Computed values

scandium carbide (Sc3C4) (P4/mnc)
functional: DFT (r2SCAN)
ω_max: 1721 1/cm
first moment of the normalized phonon density of states: 442 1/cm
Debye temperature from the first moment of the phonon density of states: 848 K
max. phononic bandgap width: 533 1/cm
E_ZPE: 82.3 meV atom⁻¹
specific heat at constant volume at 298 K: 0.685 J g⁻¹ K⁻¹

Cu3In2(PO4)4 (P21/c)
functional: DFT (r2SCAN)
Cu root mean square displacement (1D RMSD) at 0 K: 0.043 Å
In root mean square displacement (1D RMSD) at 0 K: 0.034 Å
P root mean square displacement (1D RMSD) at 0 K: 0.040 Å
O root mean square displacement (1D RMSD) at 0 K: 0.057 Å

magnesium titanium tantalum nitride (Mg2TiTa2N6) (C2/m), holes in the valence band
functional: r2SCAN with spin–orbit coupling
remark: The undoped crystal's own electrons and holes change the coefficient by 10 μV/K or more up to 10¹⁸ per cm³ at 900 K, and the second set's often at heavier doping and lower temperature too. Those values hang on the gap, and on giving electrons and holes the same relaxation time. r2SCAN usually makes a gap too narrow. HSE06 gives these bands a gap of 1.65 eV
thermopower S with 1e+18 carriers/cm³ at 300 K: 485 uV/K
thermopower S with 1e+19 carriers/cm³ at 300 K: 294 uV/K
thermopower S with 1e+20 carriers/cm³ at 300 K: 148 uV/K
thermopower S with 1e+21 carriers/cm³ at 300 K: 75 uV/K

lanthanum gallium aluminum oxide (La3Ga2AlO9) (P-3m1), electrons as charge carriers
functional: r2SCAN with spin–orbit coupling
thermopower S with 1e+18 carriers/cm³ at 900 K: -635 uV/K
thermopower S with 1e+19 carriers/cm³ at 900 K: -437 uV/K
thermopower S with 1e+20 carriers/cm³ at 900 K: -244 uV/K
thermopower S with 1e+21 carriers/cm³ at 900 K: -87 uV/K

Zn2SiTe4 (I-42m), at a temperature of 300 K
functional: r2SCAN+rVV10
median heat-carrier MFP: 110 nm
median heat-carrier speed: 1.8 km s⁻¹
κ-weighted median phonon relaxation time: 52 ps

LiFeP2O7 (lithium iron(III) pyrophosphate) (P21), at a temperature of 600 K
functional: r2SCAN+U
lattice thermal conductivity κL of an individual 100 nm crystallite along the a axis: 2.0 W/m·K
lattice thermal conductivity κL of an individual 100 nm crystallite along the b axis: 1.7 W/m·K
grain-interior phonon thermal conductivity parallel to c at 100 nm grain size: 1.9 W/m·K

PbSe (P63mc), electrons
functional: HSE06 with spin–orbit coupling
thermopower S with 1e+18 carriers/cm³ at 600 K: -41 uV/K
thermopower S with 1e+19 carriers/cm³ at 600 K: -192 uV/K
thermopower S with 1e+20 carriers/cm³ at 600 K: -158 uV/K
thermopower S with 1e+21 carriers/cm³ at 600 K: -51 uV/K

MnOF (C2/m)
functional: r2SCAN+U and HSE06
strongest infrared line wavenumber: 643 1/cm
band strength A of the most intense IR absorption: 944 km/mol
total IR intensity: 2007 km/mol
highest LO frequency of the IR-active modes: 839 1/cm

thio-LISICON Li4GeS4
functional: DFT (r2SCAN)
high-frequency dielectric constant: 4.05
lattice contribution to the static dielectric constant: 7.41
refractive index (RI): 2.01
optical anisotropy Δn: 0.123
electronic zero-frequency reflectivity R(0): 0.113
electronic polarizability: 20.2 Å³ per formula unit

Al(OH)3 (P212121)
functional: DFT (r2SCAN)
remark: signs depend on the cell's orientation
e14 component of the piezoelectric stress tensor: -0.14 C/m²
e25 component of the piezoelectric stress tensor: 0.00 C/m²
e36 component of the piezoelectric stress tensor: -0.04 C/m²

MgCN2 (magnesium cyanamide) (I-42d)
functional: DFT (r2SCAN)
square root of the c-axis mean-square displacement (MSD) of Mg at 298 K: 0.094 Å
u_rms of Mg perpendicular to c at 298 K: 0.125 Å
square root of the c-axis mean-square displacement (MSD) of C at 298 K: 0.093 Å
u_rms of C perpendicular to c at 298 K: 0.124 Å
square root of the c-axis mean-square displacement (MSD) of N at 298 K: 0.098 Å
u_rms of N perpendicular to c at 298 K: 0.146 Å

Cu2CdGeSe2S2 (Fmm2)
functional: DFT (r2SCAN)
ω_max: 357 1/cm
highest zone-center longitudinal optical phonon frequency: 356 1/cm
first moment of the normalized phonon density of states: 170 1/cm
Debye temperature from the first moment of the phonon density of states: 326 K
max. phononic bandgap width: 37 1/cm
E_ZPE: 31.6 meV atom⁻¹

pyrite-type zinc peroxide
functional: DFT (r2SCAN)
large-polaron binding energy for holes: 159 meV
binding energy Eb of the Frohlich electron polaron: 191 meV

Na5InS4 (P21/m), at 300 K
functional: DFT (r2SCAN)
lattice thermal conductivity κL of an individual 100 nm crystallite along the a axis: 0.79 W/m·K
lattice thermal conductivity κL of an individual 100 nm crystallite along the b axis: 0.89 W/m·K
grain-interior phonon thermal conductivity parallel to c at 100 nm grain size: 0.80 W/m·K

BiGaAl2S6 (C2/c)
functional: r2SCAN+rVV10
root-mean-square displacement of bismuth atoms along a at 298 K: 0.191 Å
rms vibrational amplitude of Bi in the b direction at 298 K: 0.113 Å
square root of the c-axis mean-square displacement (MSD) of Bi at 298 K: 0.110 Å
root-mean-square displacement of gallium atoms along a at 298 K: 0.146 Å
rms vibrational amplitude of Ga in the b direction at 298 K: 0.113 Å
square root of the c-axis mean-square displacement (MSD) of Ga at 298 K: 0.111 Å

Mg2VSbO6 (R3), at a temperature of 600 K
functional: DFT (r2SCAN)
frequency ω at which the normalized cumulative κL reaches 50%: 87 1/cm
frequency ω at which the normalized cumulative κL reaches 90%: 225 1/cm